According to r2SCAN+rVV10 with HSE06 band edges, the cubic CdS(110)/Bi2Sn2O7(110) heterojunction has a valence offset (film less substrate) of 0.96 eV.